Calculated properties

monoclinic GaTe (space group C2/m), sheet, 1 layer by PBE+D3(BJ) (remark: doubtful: the k-mesh, or the interpolation on it, may be too coarse) => ionization potential 4.93 eV [observed: GaTe (C2/m): ionisation energy 4.95 eV]
Si (001), 9.5 Å film, hydrogen-capped by GGA-PBE => ionization potential 5.11 eV
Bi₃SbS₂Te₄ (010) (space group Cm), 6.3 Å film by BLYP => ionization potential 4.52 eV
CsLiBr₂ (100) (space group P4/nmm), 15.7 Å film by HSE06@PBE => ionization potential 6.77 eV
InGaS₂ (space group P6₃mc), sheet, 2 layers by PBE+D3 (remark: doubtful) => ionization potential 6.33 eV
LiBaBi (10-10) (space group P-62m), 21.8 Å film by GGA-PBEsol => ionization potential 2.64 eV
In2GaAs2Sb (space group Imm2), (100) surface, 6.5 Å film by HSE03 => ionization potential 5.16 eV
polar orthorhombic ZrO₂ (100), 5.3 Å film by GGA-PBEsol => ionization potential 7.32 eV